Simulation summary

Compound & System & Theory & Shortest interfacial Ni–Al bond, adsorbate Ni to surface Al [Å] & Shortest interfacial C–Al bond, adsorbate C to surface Al [Å] & Shortest interfacial N–Al bond, adsorbate N to surface Al [Å] & Longest carbon-carbon bond length in the adsorbate [Å] & Intra-adsorbate Ni–N bond length [Å] & max. C-N bond length (adsorbate) [Å] \\
\hline
Ni(iPr-dad) adsorbed on Al-terminated Ni2Al3(10-11) & iPr-dad: 1,4-diisopropyl-1,4-diazabutadiene & rev-vdW-DF2 & 2.34 & 2.24 & 1.98 & 1.53 & 1.95 & 1.50 \\